{"compound": "Sc₄Cu₂ZnAl", "space_group": "R-3m, #166", "system": "neutral Zn antisite on the Cu site (Zn(Cu)), pure-element reservoirs, 32-atom supercell", "method": "PET-MAD-S 1.6 (machine-learned potential)", "defect formation energy [eV]": -0.3}
{"compound": "(100) ScIn₃AlN₅ surface", "space_group": "Imm2, #44", "system": "3.4 Å thick film", "method": "HSE03", "electron affinity χ [eV]": 3.2}
{"compound": "HfZr2N", "space_group": "Immm", "system": "(010) surface, 10.9 Å film", "method": "DFT-r2SCAN", "WF [eV]": 3.4}
{"compound": "Sn₅Ge₃Si₄", "space_group": "Pm, #6", "system": "neutral Sn vacancy (V(Sn)) (site 2 of 5), 24-atom host supercell", "method": "DFT-HSE06", "DOS within ~0.4 eV of EF [states/eV per atom]": 0.200}